r2SCAN run on Ge, hydrogen interstitial (H_i), at the measured lattice, charge -1 (remark: such values missed their lab check; one k-point can split like atoms by about 0.3 eV) finished: initial-state Ge 2p BE shift vs. pristine bulk (one atom, 1.7 Å from defect center) = -0.64 eV, Ge 2p binding-energy shift from the defect-free crystal in the initial-state approximation (average of 3 atoms 2.6 Å from the defect center) = -0.26 eV, Ge 2p binding-energy shift from the defect-free crystal in the initial-state approximation (average of 3 atoms 2.8 Å from the defect center) = -0.39 eV, Ge 2p binding-energy shift from the defect-free crystal in the initial-state approximation (average of 3 atoms 3.0 Å from the defect center) = -0.17 eV, initial-state Ge 2p BE shift vs. pristine bulk (one atom, 4.4 Å from defect center) = -0.63 eV, Ge 2p binding-energy shift from the defect-free crystal in the initial-state approximation (average of 4 atoms 4.6 Å from the defect center) = -0.19 eV